Calculated properties

* LiZn$_{5}$Ti$_{12}$O$_{30}$ in Cm: r2SCAN meta-GGA (remark: the magnetic order is undecided) magnetization M 0.0 μB per atom
* Sb$_{4}$Te in P$\bar{3}$m1: r2SCAN+D4 magnetization M 0.0 μB per atom
* Li$_{2}$BaSrSb$_{2}$ in P$\bar{3}$m1: r2SCANh magnetization M 0.0 μB per atom
* V$_{5}$ReSi$_{2}$ in P$\bar{4}$b2: r2SCAN meta-GGA magnetization M 0.0 μB per atom
* ZrTiWN$_{4}$ in P2/m: r2SCAN meta-GGA magnetization M 0.0 μB per atom
* Ca2Al2SiO7 in P21: r2SCAN meta-GGA magnetization M 0.0 μB per atom
* B$_{17}$N$_{15}$ in R3m: HSE06 hybrid DFT magnetization M 0.0 μB per atom
* Mg$_{25}$Al$_{2}$O$_{28}$ in R$\bar{3}$m: r2SCAN meta-GGA magnetization M 0.0 μB per atom
* RbLiBaCaH$_{6}$ in R3: r2SCAN meta-GGA magnetization M 0.0 μB per atom
* Gd$_{2}$BeO$_{4}$ in Pnma: HSE06 hybrid DFT magnetization M 0.0 μB per atom
* Lu$_{2}$Y$_{2}$ScGe$_{3}$ in R$\bar{3}$m: r2SCAN meta-GGA magnetization M 0.0 μB per atom
* Fe$_{5}$Al$_{6}$ in Immm: r2SCAN meta-GGA magnetization M 0.0 μB per atom
* BeAl2GeO6 in Pna21: r2SCAN meta-GGA magnetization M 0.0 μB per atom
* KCu$_{3}$Rh$_{6}$O$_{12}$ in P$\bar{6}$2m: r2SCAN meta-GGA (remark: the magnetic order is undecided) magnetization M 0.0 μB per atom
* Li$_{6}$MgTe$_{4}$ in P$\bar{4}$m2: r2SCAN meta-GGA magnetization M 0.0 μB per atom
* ordered Ti$_{3}$Ge$_{0.5}$Si$_{0.5}$ in P$\bar{4}$: r2SCAN meta-GGA magnetization M 0.0 μB per atom